Simulation summary

LaYNi₄Ga₂ [P6̄m2] was studied in DFT-LDA, where its near-Fermi-level density of states (DOS, window half-width ≈ 0.4 eV) equals 0.664 states/eV per atom.

A neutral indium vacancy in Zr₄InC₂Se [P6̄m2] (cell size N_atoms = 32) was studied in BLYP, where its near-Fermi-level density of states (DOS, window half-width ≈ 0.4 eV) equals 0.370 states/eV per atom.

Within HSE06 hybrid DFT, a substitutional cadmium impurity at the indium site in CoNi₂InSb [P6̄m2] (1 out of 6) is found to have a near-Fermi-level density of states (DOS, window half-width ≈ 0.4 eV) of 0.456 states/eV per atom.

Within r2SCAN+rVV10, Sc₂Hf₃Co₂ [P1̄] is found to have a near-Fermi-level density of states (DOS, window half-width ≈ 0.4 eV) of 1.042 states/eV per atom.

YCuSi [P6₃/mmc] was studied in HSE06 hybrid DFT, where its near-Fermi-level density of states (DOS, window half-width ≈ 0.4 eV) equals 0.267 states/eV per atom.

A neutral manganese vacancy in Cu₄MnSe₄ [I4̄2m] (cell size N_atoms = 36) was studied in r2SCAN+rVV10, where its near-Fermi-level density of states (DOS, window half-width ≈ 0.4 eV) equals 0.565 states/eV per atom, its spin polarisation near the Fermi level equals 25.57 %, its net spin magnetisation per cell equals 9.893 μ_B and its maximum site-projected spin moment equals 3.927 μ_B.

A substitutional sulfur impurity at the bromine site in Cs₂TaBrI₅ [I4mm] (1 out of 4) was studied in r2SCAN meta-GGA, where its near-Fermi-level density of states (DOS, window half-width ≈ 0.4 eV) equals 0.651 states/eV per atom.

A neutral platinum vacancy (next to 10 Cu and 2 Ni) in Pt₄Ni₃Cu₉ [Amm2] (cell size N_atoms = 32) was studied in DFT (PBEsol), where its near-Fermi-level density of states (DOS, window half-width ≈ 0.4 eV) equals 0.983 states/eV per atom, its spin polarisation near the Fermi level equals -5.86 % and its maximum site-projected spin moment equals 0.130 μ_B.